Within LDA on r²SCAN+rVV10 geometries, paired Sc_Al and V_N at the 180° DW on (10-10) in wz-AlN (inversion boundary IDB* with zigzag structure, defect charge state +1, located at (0.333, 0.667, 0) and (-0.333, 0.333, 0) of the paraelectric parent cell, periodic wall area 185 Å² per defect, wall moved without bending) (remark: not checked against measurements; the path didn't fully converge; uncorrected for its images' field, which can attract the wall) is found to have a highest overall climb for the wall to pass the defect (easier direction) of 6.132 eV and a highest overall climb for the wall to pass the defect (harder direction) of 6.139 eV.